Computed values

Ge2Si (I-4m2, #119) (+2% (001) biaxial strain) was studied in GW (G0W0@PBE), where its calculated band gap equals 0.58 eV.